Computed values

r²SCAN ΔSCF on r²SCAN+rVV10 geometries gives a surface Ta atom (bonded to 5 N, and to O and C of the adsorbate; 0.6 Å below the adsorbate-free surface's top heavy atom; one of 2 alike) beside intact adsorbed W(CO)6 on bare cubic TaN(100), distorted (coverage 0.65 per nm²) (remark: its lab check passed, but had no case like this; the thin slab distorts; the surface is metastable, as it has a lower form; a lower magnetic state wasn't used; the slab is probably too thin, so it may be 0.4 eV off) a core-level Ta 4f7/2 binding-energy shift (relative to the substrate's own line) of 0.11 eV, an initial-state part of the Ta 4f7/2 shift (relative to the substrate's own line) of 0.08 eV and a final-state (screening) part of the Ta 4f7/2 shift (relative to the substrate's own line) of 0.03 eV. r2SCAN meta-GGA gives an iridium substitutional on magnesium (Ir_{Mg}) in ordered Mg0.125Zn0.875Se (F-43m) (ordered alloy) (remark: the spin is unsure) a unpaired electrons (charge +2) of 1, a unpaired electrons (charge 0) of 3, a unpaired electrons (charge -1) of 2, a local moment on the Ir atom (charge +2, in its PAW sphere) of 0.53 μB, a local moment on the Ir atom (charge 0, in its PAW sphere) of 1.74 μB and a local moment on the Ir atom (charge -1, in its PAW sphere) of 1.28 μB. r²SCAN+rVV10 on r²SCAN geometries gives an additional zinc atom in the amorphous Nb2O5 matrix (+2 charge state, Fermi level at the middle of the gap, averaged over supercells using the most stable site in each) (remark: not checked against measurements; a learned potential made the glass) a solution energy (against bulk Zn) of -2.74 eV and a solution energy (against a free Zn atom) of -4.42 eV. r²SCAN on HSE06 geometries gives antisite indium on the phosphorus sublattice (In_{P}) in InP (charge -1, spin 1/2, about Cs symmetry, nucleus: In with 3 P at 2.56 to 2.61 Å and 1 In at 2.65 Å, 2.65 Å from the atom with the most spin, mean of 2 alike) (remark: the isotropic part lacks core polarization; in a test radical the isotropic part was over 25% off the all-electron value) an isotropic ¹¹⁵In hyperfine coupling a of 148 MHz and an axial ¹¹⁵In hyperfine coupling b (A∥ = a + 2b) of 19.1 MHz. HSE06 on r²SCAN geometries gives an H atom (neighbours Zn at 1.66 Å (which has 3 O), Zn at 1.78 Å (3 O); nearest O at 2.54 and 2.60 Å) at an O vacancy holding one H (charge -1; as H on metal; the missing O was bonded to 2 Ga and 1 Zn; nearest metals Ga at 1.5 Å, Ga at 1.7 Å, Zn at 2.1 Å, Zn at 3.2 Å and Zn at 3.4 Å) in amorphous In-Ga-Zn-O (In:Ga:Zn = 1:1:2) (remark: such values missed their lab check, which had only other elements; a learned potential made the glass; metals trap two of the electrons, and in HSE06 such forms are almost never as stable as charge +1; the sign means little, as η is near 1) a quadrupole coupling C_Q of ²H of 0.039 MHz and a field-gradient asymmetry η of 0.92. DFT (PBEsol) predicts that Cu substituting for Ir at the coincidence interface of IrAl(110) with Ta-terminated WC-type TaN(0001) (one solute atom per 1.14 nm², matched at 9:16 surface cells, rotated by 5.9°, TaN strained by -0.4% and -4.2%) (remark: not checked against measurements; an idealized interface, with no sites tried inside the TaN) has a segregation energy from a substitutional site in bulk IrAl (negative if bound) (most stable site) of 0.07 eV. HSE06 on r²SCAN geometries gives an O atom (neighbours Ga at 1.90 Å (which has 5 O), In at 2.10 Å (4 O), In at 2.25 Å (6 O); 2.46 Å from the defect) at an O vacancy with one H 4.1 Å away (charge -1; as H on metal; the missing O was bonded to 1 In and 2 Ga; the metals nearest to the vacant site are In at 1.6 Å, In at 1.6 Å, In at 2.9 Å, In at 3.2 Å and Ga at 3.5 Å) in amorphous In-Ga oxide (In:Ga = 2:1) (remark: such values missed their lab check; a learned potential made the glass; metals trap two of the electrons, and in HSE06 such forms are almost never as stable as charge +1) a quadrupole coupling C_Q of ¹⁷O of 4.27 MHz and a field-gradient asymmetry η of 0.61. G₀W₀@r²SCAN + r²SCAN relaxation energies predicts that tantalum in an interstitial position (Ta_{i}) in ordered Sc0.125Al0.875N (Cm) (ordered alloy) (remark: a lower state may be missing; spin-orbit coupling matters here, and is left out; less sure for a partly filled d or f shell; a charge may not be stable; the host's gap may be too narrow; not converged with the cell's size; not checked against measurements) has a transition level above valence band (-1/-2) of 5.49 eV.